With DFT-r2SCAN, we obtain for Be₃LiMgNi (No. 160) a volume of 11.1 Å³/atom.
With a calculation of effective masses (r2SCAN on HSE06's structure, without spin-orbit coupling), we obtain for β-GaS (No. 194) a hole mass in the lightest direction of 0.44 mₑ, a hole mass in the heaviest direction of 4.05 mₑ, a holes' distance to the next band at their edge of 0.52 eV, an electrons' least distance to the next band, among the states near their edge of 0.00 eV and a holes' least distance to the next band, among the states near their edge of 0.27 eV.
Calculations on ClF₂Rb (No. 140) with DFT-HSE06 yield a calculated band gap of 5.15 eV.
With DFT-PBEsol, we obtain for rock-salt PSn (No. 225) a volume of 20.9 Å³/atom.
Calculations on AgAuH₆Rb₂ (No. 139) with an independent-particle absorption spectrum (r2SCAN, shifted to HSE06's gap) yield an electronic permittivity by independent particles of 4.56, a long-wave birefringence by independent particles of 0.277, a long-wave refractive index by independent particles of 2.14, a Abbe number of 6.0, a spread of the onset of absorption between polarisations of 0.34 eV and a calculated height of the onset of absorption above the band gap of 0.08 eV.
With DFT-r2SCAN, we obtain for Be₄CuV (No. 166) a volume of 9.3 Å³/atom.
Calculations on SnSr₂Te₃ (No. 44) (gap: HSE06, wavelength: 589, thickness: 500) with an independent-particle absorption spectrum (r2SCAN, shifted to HSE06's gap) yield a calculated height of the onset of absorption above the band gap of 0.00 eV, a refractive index at 589 nm of 3.93 and a birefringence at 589 nm of 1.364.
Calculations on KOTl (No. 12) with HSE06 with spin-orbit coupling yield an excess of the least direct gap over the band gap by HSE06 with spin-orbit coupling of 0.64 eV and a narrowing of HSE06's band gap by spin-orbit coupling of 0.02 eV.
With r2SCAN, quasi-harmonic to first order, we obtain for Na3Y(BO3)2 (P212121) a mean linear thermal expansion at 300 K by r2SCAN of 8.5 10⁻⁶/K, a mean Grüneisen parameter at 300 K by r2SCAN of 0.67, a thermal pressure coefficient at 300 K by r2SCAN of 1.59 MPa/K, a thermal expansion along a at 300 K by r2SCAN of 25.3 10⁻⁶/K, a thermal expansion along b at 300 K by r2SCAN of 28.1 10⁻⁶/K and a thermal expansion along c at 300 K by r2SCAN of -28.1 10⁻⁶/K.
With DFT-HSE06, we obtain for K2BeSe2 (Ibam) a calculated least direct gap of 3.98 eV.
With isotropic Eliashberg theory in PBEsol, we obtain for AlCuSi (No. 216) a superconducting temperature by isotropic Eliashberg theory of 0.0 K.
With DFT-r2SCAN, we obtain for AlKO₂ (No. 61) a density of 2.86 g/cm³, an energy above competing phases of -150 meV/atom and a cohesive energy of 5.34 eV/atom.